Crystal & Symmetry & Theory & Result & measured \\
\hline
TiFe5Co6 & Cmmm & DFT-r2SCAN & g(E_F) 0.42 per eV per atom & - \\
Ag₂Al₅ & R3̄m & DFT-r2SCAN & formation enthalpy -0.01 eV/atom & - \\
LaMn₆As₄ & P6̄m2 & DFT-r2SCAN & E_F-referenced center of mass of the occupied As 4s partial DOS -11.83 eV; number of 4p electrons per arsenic atom in filled states 4.1; E_F-referenced center of mass of the occupied As 4p partial DOS -3.97 eV & - \\
ZnAl₂Te₂Se₂ & C2 & DFT-HSE06 & calculated minimum direct band gap 2.34 eV; calculated band gap with SOC 2.20 eV; calculated lowest direct energy gap with spin–orbit effects 2.20 eV & - \\
NiSbSe & Pmn21 & DFT-r2SCAN & distance between the nearest nickel and selenium atoms 2.44 angstrom; distance between the nearest nickel and antimony atoms 2.54 angstrom & - \\
TaCoZn2 & P4mm & DFT-r2SCAN & real dielectric function ε_1(633 nm) 2.3; imaginary part of the dielectric function at 633 nm 22 & - \\
C₇H₁₄BiNO₂S₂ & P2₁ & r2SCAN+rVV10 shifted to the HSE06 gap & absorption threshold for vertical transitions at α = 1 μm⁻¹ 4.22 eV; calculated absorption edge offset above E_g 0.07 eV; absorption threshold for vertical transitions at α = 10 μm⁻¹ 4.40 eV; linear absorption coefficient (direct transitions, 589 nm) 0.00 per μm; theoretical maximum power conversion efficiency of a 0.5 μm thick solar cell from direct absorption 0.0 % & - \\
X2-yttrium orthosilicate & - & DFT-r2SCAN & elastic constant C46 13.2 GPa & - \\
Rb₂NaYbBr₆ & Fm3̄m & r2SCAN+rVV10 & average Rb Bader charge 0.89 e; average Na Bader charge 0.87 e; average Yb Bader charge 1.94 e; average Br Bader charge -0.76 e & - \\
YbCuGe & P63/mmc & DFT-r2SCAN & Drude plasma frequency 3.05 eV; r.m.s. Fermi speed 1.88 ×10⁵ m/s; ρ_0 × λ 14.2 ×10⁻¹⁶ Ω m²; ħω_p,min 2.05 eV; maximum plasma energy ħω_p 3.44 eV; electrical resistivity times electron mean free path (ρ·λ) for transport along the best axis 13.2 ×10⁻¹⁶ Ω m² & - \\
AcCrUO₆ & P3̄1c & r2SCAN+U & n-type DOS effective mass 22 m_e; 300 K effective density of conduction-band states N_C 2.5e+21 cm⁻³; gap to the next-higher conduction band in the same spin channel 0.02 eV; hole effective mass m_p* 4.9 m_e; valence-band density-of-states effective mass 7.9 m_e; effective DOS N_v (T = 300 K) 5.6e+20 cm⁻³ & - \\
CsScGeS3 & P21/m & r2SCAN+rVV10 & VB1–VB2 splitting 0.89 eV & - \\
Y₂Au₃Al₄Si₂ & Cmmm & DFT-r2SCAN & Si–Si nearest-neighbor distance 2.40 angstrom; distance between the nearest gold and silicon atoms 2.41 angstrom; distance between the nearest gold and aluminum atoms 2.57 angstrom; distance between the nearest yttrium and silicon atoms 3.07 angstrom & - \\
La₂NBr₂F & Ibam & r2SCAN shifted to the HSE06 gap & refractive index along the a axis at 589 nm 2.15; refractive index n_b at 589 nm 2.17; index of refraction for c-polarized light (589 nm) 2.22 & - \\
BaIrPd₂In₄ & R3̄m & DFT-r2SCAN & wavelength of the dip in reflectivity 460 nm; reflectance at the dip 32 % & - \\
CaB9N & R-3m & DFT-r2SCAN & valence-band hole effective mass within the ab plane 0.41 m_e; hole effective mass along [001] 0.34 m_e & - \\
Ca₂Mg₅Zn₄ & Immm & DFT-r2SCAN & unscreened Drude plasma energy 4.68 eV; lowest principal unscreened plasma frequency 4.11 eV; lowest plasmon energy ħω_pl 11.20 eV; localized surface plasmon resonance quality factor −ε_1/ε_2 at 633 nm 1.3; solar absorptivity of the opaque material 22 %; light transmittance τ_v of a 10 nm layer 26 % & - \\
NbFe₂Pt₈ & C2/m & DFT-r2SCAN & Drude plasma frequency 2.84 eV; r.m.s. Fermi speed 2.66 ×10⁵ m/s; ρ_0 × λ 18.3 ×10⁻¹⁶ Ω m²; ħω_p,min 2.64 eV; maximum plasma energy ħω_p 2.97 eV; electrical resistivity times electron mean free path (ρ·λ) for transport along the best axis 15.4 ×10⁻¹⁶ Ω m² & - \\
BaO & Pm-3n & r2SCAN+rVV10 & formation enthalpy -2.60 eV/atom & BaO (NaCl type, Fm-3m): formation enthalpy -2.868 eV/atom (298 K) \\
BaSr4Al9 & R-3m & DFT-r2SCAN & partial DOS of Ba 5d states at E_F per eV and Ba atom 0.41; partial DOS of Sr 4d states at E_F per eV and Sr atom 0.43; partial DOS of Al 3p states at E_F per eV and Al atom 0.33 & - \\
Ca₂Pt₇ZnP₃ & I4̄m2 & DFT-r2SCAN & imaginary part of the interband dielectric function at 3 eV 11; imaginary part of the interband dielectric function at 5 eV 7.2 & - \\
Ca2YAg & P4mm & DFT-r2SCAN & distance between the nearest yttrium and silver atoms 3.06 angstrom; distance between the nearest calcium and silver atoms 3.25 angstrom; Ca–Ca nearest-neighbor distance 3.70 angstrom & - \\
Zr5TiCo6 & C2/m & DFT-r2SCAN & largest magnetic moment from the spin density integrated over an atomic sphere 1.23 μ_B & - \\
SbNSe & P2₁/c & r2SCAN+rVV10 & electron effective mass along the b axis 0.32 m_e; electron mass 4° off the c-axis 1.8 m_e; electron effective mass m* along a direction tilted 4° from the reciprocal axis a* 16 m_e & - \\